DFT results

PH₂(ads) → PH(ads) + H(ads) on the Mo(110) surface
functional: rev-vdW-DF2
P-H distance in the transition state (breaking bond): 1.69 Å
magnitude of the transition state's imaginary frequency (rigid slab): 326 cm-1
net Bader charge on the adsorbate in the transition state: -0.66 e
zero-point correction to the forward barrier: -0.04 eV

the reaction PH* → H* + P* on Al-terminated θ-CuAl2(001)
functional: rev-vdW-DF2
P-H distance in the transition state (breaking bond): 1.77 Å
magnitude of the transition state's imaginary frequency (rigid slab): 529 cm-1
net Bader charge on the adsorbate in the transition state: -1.77 e
zero-point correction to the forward barrier: -0.10 eV

PH₃(ads) → PH₂(ads) + H(ads) on the Ir(111) surface
functional: rev-vdW-DF2
remark: the saddle is mainly another motion than the bond's breaking
P-H distance in the transition state (breaking bond): 1.47 Å
magnitude of the transition state's imaginary frequency (rigid slab): 175 cm-1
net Bader charge on the adsorbate in the transition state: 0.31 e
zero-point correction to the forward barrier: -0.05 eV

dissociation of adsorbed PH into adsorbed H and P on Co/Si-terminated CoSi(100)
functional: rev-vdW-DF2
P-H distance in the transition state (breaking bond): 1.95 Å
magnitude of the transition state's imaginary frequency (rigid slab): 285 cm-1
net Bader charge on the adsorbate in the transition state: -0.60 e
zero-point correction to the forward barrier: -0.03 eV

decomposition of chemisorbed or physisorbed PH₂ to surface-bound PH and H on Ni/Si-terminated NiSi(111)
functional: rev-vdW-DF2
remark: the surface itself rearranges
P-H distance in the transition state (breaking bond): 1.60 Å
magnitude of the transition state's imaginary frequency (rigid slab): 165 cm-1
net Bader charge on the adsorbate in the transition state: -0.55 e
zero-point correction to the forward barrier: -0.09 eV